bare copper(111) versus amorphous SiO2, OH coverage 4.1 nm⁻², initial uptake of (cyclopentadienyl)tris(dimethylamido)hafnium after the inhibitor pivalic acid (100 Pa; a full layer wherever it stays), precursor pressure at the surface 10 Pa | transition-state theory on r2SCAN+rVV10 (no better than guessing on published processes) (remark: this method missed its lab check on sticking probabilities; first steps on ideal surfaces, not a film's selectivity; one patch of a glass that a learned potential made; the slab has a lower form; this approach missed its lab check on selectivity; uptake on Cu(111) is rough; uptake on SiO2 may be too low) | orders of magnitude by which uptake on Cu(111) is faster than on SiO2 at 150 °C: 1.5 | orders of magnitude by which uptake on Cu(111) is faster than on SiO2 at 250 °C: 1.9